Calculated properties

Ba2CoB2O6 [C2/m], (100) surface, 4.2 Å film by r2SCAN (remark: not the ground state) => surface energy γ 0.75 J m⁻²
orthorhombic NaC (disodium acetylide) [#71], (010) face, 8.1 Å slab by LDA (remark: doubtful: it includes the strain energy of another functional's geometry) => surface energy γ 0.64 J m⁻²